DFT results

| formula | symmetry | theory | magnetic moment [μB per atom] |
|---|---|---|---|
| NbCu2KS4 | Ama2, #40 | r2SCAN | 0.00 |